Computed values

DFT (r2SCAN) run on ThCo2Ge2 (P4/nmm), spins antiparallel between neighbouring (100) planes finished: volume = 16 Å³/atom
DFT (r2SCAN) run on ordered Ge0.4Si0.6 (Imm2) finished: volume = 21 Å³/atom